Simulation summary

Compound	Symmetry	Case	Theory	Remark	Result	experimental value
C6H14N8NiO2	P21/c	at 2 GPa	mTASK	doubtful	hole mass (harmonic mean over directions) 6.609 m_e	-
Sn3S (tin sulfide)	Pmm2, No. 25	-	r2SCAN+rVV10	-	volume 27 Å³ per atom	-
AuMnS2 (gold manganese sulfide)	P2/c, No. 13	-	PET-OMat-S (machine-learned potential)	-	formation energy -0.4 eV per atom	-
Ga2Sb2Te5Se	P1	-	DFT (r2SCAN)	-	electron effective mass 0.65 electron masses	-
Ru-Ag-Co compound RuAgCo	P3m1, No. 156	-	PET-OMat-S (machine-learned potential)	without LO-TO splitting	highest zone-center phonon 273 cm⁻¹	-
Mg2SnS4 (magnesium tin sulfide)	I-42m, No. 121	+3.6% biaxial (100) strain at constant perpendicular cell length	hybrid DFT (HSE06)	-	computed smallest direct gap 3.564 eV; energy relative to the unstrained cell 13.30 meV/atom; mean in-plane stress, positive in tension 2.271 GPa	unstrained Mg2SnS4 (orthorhombic, Pnma): band gap 2.05 eV (approximate)
In3ScO6 (indium scandium oxide)	R-3, No. 148	-	MACE-MPA-0 (machine-learned potential)	-	volume 13 Å³ per atom	-
La3Ni2S6 (lanthanum nickel sulfide)	I4/mmm, No. 139	ε_biax = +1.2% in the (001) plane	DFT (r2SCAN)	-	computed band gap 0.0 eV	-